formula & symmetry & system & method & result \\
\hline
RbAg(NO$_{3}$)F & P-6m2, No. 187 & (11-22) surface & r²SCAN & surface energy 0.28 J/m² \\
MgTi8OsCuTe & P-1 & - & a learned potential, on a structure that the potential relaxed and DFT didn't & volume by a learned potential, on a structure that it relaxed and DFT didn't 16.69 Å³ per atom; formation energy by a learned potential, on a structure that it relaxed and DFT didn't -0.209 eV per atom; energy above rivals by a learned potential, on a structure that it relaxed and DFT didn't 116 meV per atom \\